CsRbCd2F6 in Fm-3m was studied in DFT (PBE) (remark: doubtful: the cell and its end members may not have kept one structure), where its alloy formation enthalpy from the Pm3̄m parent compounds CsCdF₃ and RbCdF₃ equals 0.956 meV per atom.